Simulation summary

Crystal & Symmetry & System & Theory & Remark & Vacuum work function [eV] \\
\hline
tetragonal YbRu2Si2 & I4/mmm, #139 & (100) facet, 6.2 Å thick & r²SCAN+rVV10 & - & 4.43 \\
tetragonal V5WRu4 & P4/mmm, #123 & (110) facet, 8.5 Å thick & PBEsol & - & 4.84 \\
rhombohedral Ag4Al3 & R-3m, #166 & (11-20) facet, 5.8 Å thick & r²SCAN & - & 4.16 \\
trigonal La3Pd6Zn2Al & P-3m1, #164 & (10-10) facet, 14.7 Å thick & HSEsol & - & 3.92 \\
orthorhombic TiB & Pnma, #62 & (110) facet, 4.1 Å thick & PBEsol & - & 3.99 \\
Sc4FeGa & - & (010)-oriented slab, slab thickness of about 12 Å, surface indexed in the ordered cell & r²SCAN & - & 3.35 \\
Sc2NiAs & - & (010)-oriented slab, slab thickness of about 9 Å, surface indexed in the ordered cell & PBEsol & doubtful: the cells may be in different spin or electronic states, so their differences needn't come from the stated change & 3.90 \\
La2SnO & - & (001)-oriented slab, slab thickness of about 9 Å, surface indexed in the ordered cell & PBEsol & - & 3.25 \\
monoclinic Ag4Cu & C2/c, #15 & (001) facet, 9.2 Å thick & vdW-DF & - & 4.41 \\
Sn2HgBi2 & P-1 & (001) surface, 23.0 Å film & HSE06 & - & 4.17 \\
orthorhombic Zr3ZnO & Cmcm, #63 & (110) facet, 9.7 Å thick & LDA & - & 2.86 \\
tetragonal NbRu2Fe & P4/mmm, #123 & (110) facet, 4.4 Å thick & LDA & - & 4.85 \\
rhombohedral ordered In0.75Ga0.25Te & R-3m, #166 & (11-20) facet, 10.7 Å thick & LDA & - & 4.50 \\
monoclinic RuCo2Ni2 & C2/m, #12 & (001) facet, 10.6 Å thick & HSE06 & - & 3.96 \\
tetragonal FeCo2Ni & P4mm, #99 & (110) facet, 3.5 Å thick & HSE06 & doubtful & 4.19 \\
WMoGe2 & P-6m2 & (11-20) surface, 11.1 Å film & PBEsol & - & 4.45 \\
rhombohedral MoPd3 & R-3m, #166 & (11-20) facet, 4.1 Å thick & vdW-DF-cx & - & 4.50 \\
Ti2Rh3Cu & - & (10-10)-oriented slab, ≈7-Å-thick layer, film plane {211} in the underlying cubic frame, outermost Cu exchanged for Mn & HSE06 & - & 3.78 \\
monoclinic Ni3Te2Se4 & C2/m, #12 & (110) facet, 3.6 Å thick & LDA & - & 4.83 \\
tetragonal CaPtCuGa2 & P4/nmm, #129 & (100) facet, 4.3 Å thick & SG4 & - & 3.12 \\
HfAg & - & (001)-oriented slab, with a thickness of about 13 Å & HSE06 & - & 4.36 \\
Ta2PtPd4 & C2/m & (100) surface, 8.9 Å film & HSEsol+SOC & - & 4.67 \\
monoclinic K2N2Cl & C2/m, #12 & (010) facet, 10.5 Å thick & r²SCAN & - & 1.56 \\
rhombohedral Ag3Cu2Al3 & R3m, #160 & (11-20) facet, 5.7 Å thick & HSE06 & - & 4.07 \\